Computed values

compound	case	method	remark	result
bare r-SnO2(110) (rutile phase)	surface Sn atom (bonded to 5 O, and to F of the adsorbate; 1.4 Å below the adsorbate-free surface's top heavy atom) beside reacted MoF6 (split into F5Mo (on O and Sn) and F (on Sn)), coverage 0.78 per nm²	HSE06 ΔSCF on r2SCAN+rVV10 geometries	its lab check passed, but had no case like this; other products may be lower	Sn 3d5/2 binding energy shift relative to the substrate peak 0.09 eV
Ir(111), with a quarter layer of O in fcc hollows (2×2)	Sn atom (bonded to 4 Cl, and to Ir of the surface) of intact adsorbed SnCl4, coverage 0.98 per nm²	r2SCAN ΔSCF on r2SCAN+rVV10 geometries	not checked against measurements; at best metastable, as a reacted form is lower	XPS chemical shift of Sn 3d5/2 vs. Sn bonded to 4 Cl in SnCl4(g) (adsorbate-free surface work function added) -3.45 eV; initial-state Sn 3d5/2 binding energy shift (vs. Sn bound to 4 Cl in gaseous SnCl4, work function of the adsorbate-free surface added) -0.71 eV; final-state (FS) term of the Sn 3d5/2 CLS (ref. Sn bound to 4 Cl in SnCl4 gas, adsorbate-free surface WF added) -2.74 eV
pristine β-Si3N4(0001)	Sn atom (bonded to 4 N, and to N of the surface) of intact adsorbed Sn(NMe2)4, coverage 0.67 per nm²	r2SCAN ΔSCF on r2SCAN+rVV10 geometries	not checked against measurements; the surface is metastable, as it has a lower form; less sure, as electrons probably drifted into a level that the hole pulls down	ΔEB(Sn 3d5/2) relative to Sn bonded to 4 N in gas-phase TDMASn 1.22 eV; final-state (screening) part of the Sn 3d5/2 shift (relative to Sn bonded to 4 N in gaseous Sn(NMe2)4) -1.21 eV